SiO2(101) (α-cristobalite, 4.9 single silanols/nm²), reaction Ge-O-H* + SiCl4 → Ge-O-SiCl3* + HCl (next cycle's ligand exchange; following O-H* + GeCl4 → O-GeCl3* + HCl and then O-GeCl3* + H2O → O-GeCl2(OH)* + HCl and then O-GeCl2(OH)* + H2O → O-GeCl(OH)2* + HCl and then O-GeCl(OH)2* + H2O → O-Ge(OH)3* + HCl; the grafted Ge is bonded to one O of the surface), 1.63 nm² surface cell | transition-state theory on r2SCAN+rVV10 (remark: this method missed its lab check on barriers; a lower path may exist) | log10 of the rate of crossing the barrier in s⁻¹ (from the gas at 1 Torr, per free site, 100 °C) -3.8 | log10 of the rate of crossing the barrier in s⁻¹ (from the gas at 1 Torr, per free site, 200 °C) -2.8 | log10 of the rate of crossing the barrier in s⁻¹ (from the gas at 1 Torr, per free site, 300 °C) -2.1 | log10 of the rate of crossing the barrier in s⁻¹ (from the gas at 1 Torr, per free site, 400 °C) -1.5 | log10 of the rate constant of crossing the barrier in s⁻¹ (from the adsorbed state, 100 °C) 1.5 | log10 of the rate constant of crossing the barrier in s⁻¹ (from the adsorbed state, 200 °C) 3.7